Calculations on KVTeO5 [#2] with DFT (r2SCAN) yield a computed least direct gap of 3.50 eV. Calculations on ordered CuAlSe0.5S1.5 [#6] with HSE06+D3 yield a computed least direct gap of 2.91 eV and a density of 3.96 g/cm³. With hybrid DFT (HSE06), we obtain for BeAl2S4 [#227] a computed least direct gap of 3.20 eV. With hybrid DFT (HSE06), we obtain for beta-Li2TiO3 [C2/c] a computed least direct gap of 5.05 eV and a density of 3.47 g/cm³. In the lab, it shows a density of 3.42 g/cm³. Calculations on UO2Cl2 [Pnma] with hybrid DFT (HSE06) yield a computed least direct gap of 3.43 eV. Calculations on RaBaH4 [#26] with hybrid DFT (HSE06) yield a computed least direct gap of 4.29 eV. Calculations on LiCuO2 [#12] with hybrid DFT (HSE06) yield a computed least direct gap of 2.81 eV. With hybrid DFT (HSE06), we obtain for Lu2CBr2 [#166] a computed least direct gap of 1.82 eV. Calculations on NaBaSb [P4/nmm] with hybrid DFT (HSE06) yield a computed least direct gap of 1.12 eV. With hybrid DFT (HSE06), we obtain for cuprite (Cu2O) a computed least direct gap of 2.06 eV. As measured, Cu2O (Pn-3m) has a band gap of 2.2 eV (direct). Calculations on ThNH [#131] with hybrid DFT (HSE06) yield a computed least direct gap of 2.37 eV. With hybrid DFT (HSE06), we obtain for BaCu4Se3 [#123] a computed least direct gap of 0.89 eV.